Computed values

The N–Hf complex ($\mathrm{N_{O}}$–$\mathrm{Hf_{Al}}$) in sapphire (Al$_2$O$_3$) (q = 0) was studied in r²SCAN, where its average Bader charge of 2 Al atoms 2.2 Å from the defect center equals 2.50 e, its average Bader charge of 3 O atoms 2.2 Å from the defect center equals -1.58 e, its O Bader charge (one atom, 2.3 Å from the defect center) equals -1.56 e, its Al Bader charge (one atom, 2.6 Å from the defect center) equals 2.49 e, its O Bader charge (one atom, 2.8 Å from the defect center) equals -1.68 e and its O Bader charge (one atom, 3.0 Å from the defect center) equals -1.58 e.